Computed values

* ScPtP (scandium platinum phosphide) (space group P-62m): r2SCAN spectral position of the reflectivity minimum 560 nm, reflectivity at the bottom of the spectral dip 46 %
* Mg2Pt5Sb (magnesium platinum antimonide) (space group Pbam): r2SCAN enthalpy of formation -0.67 eV per atom
* BaAsSe2 (space group C2): r2SCAN+rVV10 ΔE_hull 77 meV per atom, E_coh 3.91 eV per atom, mass density 4.97 g/cm^3
* ZrAg2SeS2 (space group C2/m): r2SCAN r2SCAN gap without SOC 1.17 eV
* ScCrPt6 intermetallic (space group P4/mmm): r2SCAN net spin moment 0.00 μB/atom
* Ac2MnIrO8 (actinium manganese iridium oxide) (space group P-1): r2SCAN+U net spin moment 0.00 μB/atom
* NiCu2GeTe4 (space group I-42m): r2SCAN+rVV10 Te-site V_zz 38.9 ×10²¹ V/m², Te quadrupolar asymmetry parameter η_Q 0.16
* K3InSe3 (potassium indium selenide) (space group C2/m): r2SCAN+rVV10 average QTAIM charge of K 0.81 e, average QTAIM charge of In 1.07 e, average QTAIM charge of Se -1.17 e
* LaMgPd4Sb2 (lanthanum magnesium palladium antimonide) (space group R-3m): r2SCAN D(E_F) 0.38 per eV per atom
* C6H4AgNO2 (space group P2_1/c): HSE06 calculated smallest direct band-gap energy E_g,dir 3.66 eV, calculated band-gap energy (incl. SOC) 3.63 eV
* TiVI6 (titanium vanadium iodide) (space group P-31m): r2SCAN+U+rVV10 molecular-field ordering temperature 81 K, Weiss constant θ -81 K, magnon bandwidth 14 meV, fastest spin-wave speed 14 km/s
* TaRu (space group Pmma): r2SCAN abs. cross section per particle volume (small sphere in water, 400–700 nm) 8.1 μm²/μm³, abs. cross section per particle volume (small sphere in water, 700–1350 nm) 3.5 μm²/μm³
* TaPd3Zn2 intermetallic (space group P4/mmm): r2SCAN distance between the nearest palladium and zinc atoms 2.63 Å, distance between the nearest tantalum and palladium atoms 2.82 Å
* SbO5P (space group C2/c): r2SCAN Sb-site V_zz -19.4 ×10²¹ V/m², Sb quadrupolar asymmetry parameter η_Q 0.43, absolute value of the nuclear quadrupole coupling constant of antimony 254 MHz, highest ν_NQR(Sb) 73.8 MHz, P-site V_zz 1.08 ×10²¹ V/m², P quadrupolar asymmetry parameter η_Q 0.06
* KNiPaTe3 (potassium nickel protactinium telluride) (space group P2_1/m): r2SCAN+rVV10 K-site V_zz -0.60 ×10²¹ V/m², K quadrupolar asymmetry parameter η_Q 0.73, absolute value of the nuclear quadrupole coupling constant of potassium 0.868 MHz, highest ν_NQR(K) 0.471 MHz, Ni-site V_zz 4.48 ×10²¹ V/m², Ni quadrupolar asymmetry parameter η_Q 0.62
* MgSe2 (magnesium selenide) (space group C2/m): r2SCAN+rVV10 average QTAIM charge of Mg 1.67 e, average QTAIM charge of Se -0.83 e